Computed values

GGA-PBEsol gives Gd3GaO [Pm-3m] an energy of formation of -1.48 eV/atom.
WC predicts that Ti2CrCo [P4/mmm] has a density of states within about 0.4 eV of the Fermi level of 0.967 states/eV per atom.
GGA-PBEsol predicts that HfV3 [P4/nmm] has an energy of formation of 0.07 eV/atom.
GGA-PBEsol gives AlGaN2 [P3m1] (2/2 SL) a mean electron mass of 0.24 m_e.